Calculated properties

Calculations on the etch step (*CH2)2(*O)SiF + H2O(g) → (*CH2)2SiF(OH) + *OH (H2O breaking the Si-O back bond; CH2 in place of two of the site's O neighbours) on OH-terminated SiO2(101) (α-cristobalite, single silanols, 4.9 OH nm⁻²) (1.63 nm² slab model) with HSE06-D3(BJ)//r2SCAN+rVV10 (remark: r2SCAN+rVV10 missed its lab check on barriers) yield an energy barrier from the adsorbed reactants to the transition state of 1.89 eV, a saddle-point energy relative to the separated-reactant asymptote of 1.24 eV and a reverse barrier height of 0.87 eV.